{"formula": "monoclinic LiScN2I2", "sg": "P21/c, monoclinic", "xc": "DFT (PBEsol)", "D(E) averaged from about 0.4 eV below to about 0.4 eV above E_F [states/eV per atom]": 0.339}
{"formula": "trigonal YScInN3", "sg": "P3m1, trigonal", "case": "+3% [11-20]/[1-100] shear strain", "xc": "DFT (r2SCAN)", "remark": "doubtful", "electron effective mass [m_e]": 0.48}